{"compound": "B6N5P", "space_group": "P-6m2", "system": "at 2 GPa", "method": "r2SCAN+D3(BJ)", "remark": "doubtful: the gap is so narrow that the bands may be crossed or inverted", "theoretical lowest direct bandgap [eV]": 0.139}
{"compound": "HfSnS₄", "space_group": "Imma", "method": "AM05", "theoretical lowest direct bandgap [eV]": 0.403}